Calculated properties

compound  symmetry  system  theory  result  experiment
AlLaCa<sub>2</sub>N  P4/mmm, No. 123  neutral La-on-Ca antisite defect, relative to the pure elements, supercell of 30 atoms  DFT (PBEsol)  defect formation energy -0.61 eV  -
RbLiCl2  P4/nmm  -  hybrid DFT (HSE06)  volume 26.5 Å³/atom  -
Tc<sub>2</sub>P<sub>3</sub>  C2/m, No. 12  (100)-oriented surface, film thickness 5.1 Å  DFT (PBEsol)  surface energy 1.21 J/m2  -
Mo<sub>2</sub>ZrSiC<sub>4</sub>  P3m1, No. 156  -  r2SCAN+SOC  density of states within about 0.4 eV of the Fermi level 0.351 states/eV per atom  -
In3Ga2P5  I-4m2  (100) surface, 4.0 Å film  hybrid DFT (HSE06)  surface energy 0.56 J/m2  -
Sr<sub>6</sub>As<sub>3</sub>P  Cm, No. 8  -  DFT (PBEsol)  density 4.165 g/cm³; mean distance to the nearest neighbour 3.103 Å; lattice constant a 16.13 Å; lattice constant b 5.181 Å; lattice constant c 8.972 Å; β of the conventional cell 123.8 °  -
Ga<sub>3</sub>In<sub>2</sub>P<sub>5</sub>  C2, No. 5  neutral Ga-on-In antisite defect, calculated in a cell of 30 atoms  TM  computed widest gap near the Fermi level 1.425 eV; computed gap between filled and empty levels 1.425 eV  Ga0.6In0.4P (alloy, F-43m): optical gap 1.85 eV (approximate, 3.5-4 nm film made by ion implantation on GaP(111), optical absorption)
Al<sub>2</sub>Ga<sub>5</sub>N<sub>7</sub>  R3m, No. 160  -  PBEsol+D3  computed widest gap near the Fermi level 2.297 eV; computed gap between filled and empty levels 2.297 eV  -
Sn<sub>3</sub>InSe<sub>4</sub>  P4/mmm, No. 123  -  DFT (r2SCAN)  lattice constant a 4.223 Å; lattice constant c 12.03 Å  -
CoBiAsO5  P-1  neutral Li interstitial, 32-atom cell, from the pure elements  DFT (PBEsol)  defect formation energy -1.29 eV  -
Ni<sub>2</sub>Pt<sub>7</sub>  P-31m, No. 162  (11-20)-oriented surface, film thickness 4.7 Å  PBEsol+DMFT  largest lasting moment of a d shell in the paramagnet 0.567 μB; largest instantaneous moment of a d shell 1.076 μB; mass enhancement of the quasiparticles 1.683  -
HgCdTe<sub>2</sub>  Pnma, No. 62  (001)-oriented surface, film thickness 6.0 Å  hybrid DFT (HSE06)  computed smallest direct gap 1.215 eV  -